Computed values

Calculations on AlAuSe2 in #122 (cell parameters taken from AgAlSe2) with DFT (LDA) yield a theoretical band gap of 0.00 eV.